Simulation summary

CH<sub>3</sub>OH* on dmbd-precovered Ru(0001) (1.3 dmbd/nm²), 1.59 nm² cell, dmbd: 2,3-dimethylbutadiene; rev-vdW-DF2; shortest bond from adsorbate O to surface Ru 2.29 Å; C-H bond length within the adsorbate 1.10 Å; C-O bond length within the adsorbate 1.45 Å; O-H bond length within the adsorbate 0.98 Å